Calculated properties

* ZrPtGa2 in Pnma, #62, (001) face, slab thickness = 19.7 Å: hybrid DFT (HSE06) theoretical band gap 0.00 eV
* Rh2Al3 in P-3m1, #164, neutral Al-site vacancy (V_Al) (6-fold site), Al-rich limit, 30-atom supercell: SG4 (remark: doubtful: it includes the strain energy of another functional's geometry) formation energy 3.20 eV
* SrPtGe in P213, #198: r2SCAN+D3(BJ)+SOC volume 23.8 Å³ per atom
* ordered In0.25Al0.625Ga0.125Te0.375Se0.125S0.5 in Cm, #8: rVV10 mean electron effective mass 0.19 electron masses
* Sr3Au2Sn in P4/mmm, (101) surface, 14.4 Å film: r2SCAN+SOC (remark: doubtful) density of states within about 0.2 eV of the Fermi level 0.574 states/eV per atom
* CrGaSe3 in P-1, #2, Ge substitutional on Ga (Ge_Ga), 1/6 substitution: r2SCAN+rVV10 lattice constant a 3.717 Å, lattice constant b 6.341 Å, lattice constant c 9.952 Å, mean distance from the doped site to its 4 nearest neighbours 2.499 Å, change in volume per atom -0.697 %
* Hf2Ti3Si4 in P21/c, #14, Sc substitutional on Hf (Sc_Hf), 1/8 substitution: DFT (r2SCAN) density of states within about 0.4 eV of the Fermi level 0.585 states/eV per atom
* Mg2HfPb in P4/mmm, #123: DFT-PBEsol density of states within about 0.4 eV of the Fermi level 0.504 states/eV per atom
* VNb2TaO8 in Imm2, #44: MACE-MPA-0 (machine-learned potential) (remark: not the ground state) bulk modulus 181 GPa
* Fe5Co4Pd in P4/m, #83: DFT (r2SCAN) net magnetic moment 2.30 μB per atom
* La2WMoC3 in Cm: DFT-PBEsol bulk modulus 142 GPa
* Ta2Ni9Al in P4/mmm, neutral Al-on-Ni antisite (site 4 of 4), 48-atom cell: DFT-PBEsol density of states within about 0.4 eV of the Fermi level 0.821 states/eV per atom